HSE predicts that Pb2PtNi (P-3m1) has a θD from elastic constants of 206.6 K.
N12 predicts that AlInSc2N4 (P2/m) has a θD from elastic constants of 723.2 K.
GGA-PBEsol predicts that ZnAg2SiTe4 (I-4) has a θD from elastic constants of 190.8 K.
GGA-PBEsol predicts that TaY3S7 (Cmcm) has a θD from elastic constants of 318.4 K.
GGA-PBEsol predicts that Zn2GeSiP4 (I-42m) has a θD from elastic constants of 454.5 K.
GGA-PBEsol predicts that Zn2Ga3ScO8 (R-3m) has a θD from elastic constants of 552.0 K.
HISS+SOC predicts that RbHgScF6 (P312) has a θD from elastic constants of 193.0 K.
r²SCAN predicts that ZrSi2O6 (P-31m) has a θD from elastic constants of 885.0 K.
SevenNet-0 (machine-learned potential) gives Sn2Ge7CSi2 (P1) a θD from elastic constants of 213.1 K.
SevenNet-0 (machine-learned potential) predicts that PtPdNa4Se4 (Cm) has a θD from elastic constants of 169.3 K.
GGA-PBEsol gives CaLi4Sb2 (R-3m) a θD from elastic constants of 335.9 K.
HSE predicts that ScMgTlCl6 (P312) has a θD from elastic constants of 174.6 K.